Computed values

According to r2SCAN+rVV10, trigonal Ag₂BaS₂ (0001) deposited on SiC (110) (F4̄3m) has an interfacial work of separation of 1.15 J/m², a shortest interatomic distance across the interface of 2.19 Å and an interface dipole potential step ΔV of -0.56 eV.

According to r2SCAN+rVV10, R-3m Bi2Te3(0001) on P63mc ZnS(0001)A [4H polytype] has an interfacial work of separation of 0.24 J/m², a shortest interatomic distance across the interface of 2.51 Å and an interface dipole potential step ΔV of -0.15 eV.

At the r2SCAN+rVV10 level, a RuAl (110) coating on MgAl₂O₄ (001) shows a vertical distance across the interface of 2.26 Å.

At the r2SCAN+rVV10 level, trigonal HfTe₂ (0001) deposited on tetragonal Sr₂TiO₄ (110) shows a shortest interatomic distance across the interface of 2.92 Å and an interface dipole potential step ΔV of 0.08 eV.